Simulation summary

Within r2SCAN+rVV10, PtIn2GeS5 in P32, #145 is found to have a density of 5.78 g/cm³, an energy above competing phases of 53 meV/atom and a cohesive energy of 4.06 eV/atom.
Within r2SCAN meta-GGA, Li6TiSi in Pmmn is found to have a density of 1.27 g/cm³, an energy above competing phases of 50 meV/atom, a cohesive energy of 2.52 eV/atom and a states at Fermi level of 0.43 per eV per atom.
Be2InSi2N5 in R-3m was studied in r2SCAN meta-GGA, where its density equals 4.56 g/cm³, its energy above competing phases equals 416 meV/atom and its cohesive energy equals 5.05 eV/atom.
MnTiTe2 in Pmna, #53 was studied in r2SCAN+rVV10, where its density equals 5.82 g/cm³, its energy above competing phases equals 83 meV/atom, its cohesive energy equals 3.96 eV/atom and its states at Fermi level equals 0.39 per eV per atom.
Within r2SCAN+rVV10, Bi2NiSiS6 in Pnma, #62 is found to have a density of 4.78 g/cm³, an energy above competing phases of 93 meV/atom and a cohesive energy of 3.79 eV/atom.
VCr2Cu in P4/nmm, #129 was studied in r2SCAN meta-GGA, where its density equals 7.24 g/cm³, its energy above competing phases equals 31 meV/atom, its cohesive energy equals 3.85 eV/atom and its states at Fermi level equals 0.54 per eV per atom.
Within r2SCAN+rVV10, ordered MoTe1.5Se0.5 in P3m1, #156 is found to have a density of 7.44 g/cm³, an energy above competing phases of 21 meV/atom and a cohesive energy of 4.10 eV/atom.
Within r2SCAN meta-GGA, SrW2O6 in Pnma is found to have a density of 7.75 g/cm³, a cohesive energy of 6.42 eV/atom and a states at Fermi level of 0.308 per eV per atom.
Within r2SCAN meta-GGA, CrAgAl2 in P4/mmm, #123 is found to have a density of 5.13 g/cm³, an energy above competing phases of 288 meV/atom, a cohesive energy of 3.26 eV/atom and a states at Fermi level of 0.44 per eV per atom.
Within DFT (PBEsol), VCu in P21/m is found to have a density of 7.83 g/cm³ and a states at Fermi level of 0.98 per eV per atom.
Within r2SCAN+rVV10, YNi4PSe4 in P3m1, #156 is found to have a density of 6.15 g/cm³, an energy above competing phases of 168 meV/atom, a cohesive energy of 4.54 eV/atom and a states at Fermi level of 0.29 per eV per atom.
Within r2SCAN meta-GGA, Mg3MoN4 in P-1, #2 is found to have a density of 4.30 g/cm³ and a cohesive energy of 4.42 eV/atom.
Within r2SCAN meta-GGA, MgHfAl in P3 is found to have a density of 6.47 g/cm³, an energy above competing phases of 43 meV/atom, a cohesive energy of 4.16 eV/atom and a states at Fermi level of 0.46 per eV per atom.
Within r2SCAN meta-GGA, InGe in P21/m is found to have a density of 6.18 g/cm³, a cohesive energy of 3.12 eV/atom and a states at Fermi level of 0.25 per eV per atom.
HoNiPb5 in P3, #143 was studied in r2SCAN meta-GGA, where its density equals 10.62 g/cm³, its energy above competing phases equals 52 meV/atom and its states at Fermi level equals 0.37 per eV per atom.
Within r2SCAN meta-GGA, Ta4Si in P2/c is found to have a density of 14.54 g/cm³ and an energy above competing phases of 57 meV/atom.